DFT results

Crystal & System & Method & Remark & Result \\
\hline
low-cristobalite SiO₂ (101) facet terminated by single silanols at 4.9/nm² & C atom (in a molecule with no bond to the surface; bonded to 3 H and O; one of 2 alike) of intact adsorbed SiMe2(OMe)2, adsorbed at an areal density of 0.61/nm² & PBEsol ΔSCF on r2SCAN+rVV10 geometries & not checked against measurements & core-level C 1s binding-energy shift (relative to C bonded to 3 H and O in gaseous SiMe2(OMe)2) -0.11 eV \\
OH-terminated m-HfO₂(-111) (terminal OH: 2.3 nm⁻², bridging OH: 2.3 nm⁻²) & C atom (in C4H11O3Si; bonded to 3 H and C; one of 2 alike) of the adsorbed product of the step O-Si(OEt)3* + H2O → O-Si(OH)(OEt)2* + EtOH (earlier: Si(OEt)4 binds at O-H and loses OEt as EtOH), adsorbed at an areal density of 0.76/nm² & PBEsol ΔSCF on r2SCAN+rVV10 geometries & not checked against measurements; the product may have lower forms & C 1s XPS binding-energy shift relative to C bonded to 3 H and C in gaseous TEOS -0.76 eV \\
surface-hydroxylated (0001) α-Al₂O₃ (areal density of bridging OH = 15.3 nm⁻²) & C atom (in a molecule with no bond to the surface; bonded to 3 H and C; one of 2 alike) of intact adsorbed tricarbonyl(2,3-dimethylbutadiene)ruthenium, adsorbed at an areal density of 0.73/nm² & r2SCAN ΔSCF on r2SCAN+rVV10 geometries & not checked against measurements & core-level C 1s binding-energy shift (relative to C bonded to 3 H and C in gaseous Ru(dmbd)(CO)3) -1.67 eV; initial-state part of the C 1s shift (relative to C bonded to 3 H and C in gaseous Ru(dmbd)(CO)3) -0.88 eV; final-state (screening) part of the C 1s shift (relative to C bonded to 3 H and C in gaseous Ru(dmbd)(CO)3) -0.79 eV \\
(0001) surface of ruthenium with every fcc hollow occupied by one hydrogen atom & C atom (in a molecule with no bond to the surface; bonded to 2 H, N and C; one of 2 alike) of intact adsorbed trimethyl(pyrrolidino)silane, adsorbed at an areal density of 0.99/nm² & PBEsol ΔSCF on r2SCAN+rVV10 geometries & not checked against measurements; the hole is probably overscreened in this small cell & core-level C 1s binding-energy shift (relative to C bonded to 2 H, N and C in gaseous SiMe3(NC4H8), after adding the adsorbate-free surface's work function) -1.02 eV \\
p(2×2) asymmetric-dimer reconstruction of clean Si(100) & C atom (bonded to 3 H and C; one of 2 alike) of intact adsorbed iPrOH, adsorbed at an areal density of 0.85/nm² & r2SCAN ΔSCF on r2SCAN+rVV10 geometries & not checked against measurements & C 1s core-level shift (CLS) relative to C bonded to 3 H and C in gas-phase iPrOH, averaged over 2 such atoms -0.11 eV; initial-state part of the C 1s shift (relative to C bonded to 3 H and C in gaseous iPrOH, a mean over 2 such atoms) 1.54 eV; final-state (screening) part of the C 1s shift (relative to C bonded to 3 H and C in gaseous iPrOH, a mean over 2 such atoms) -1.65 eV \\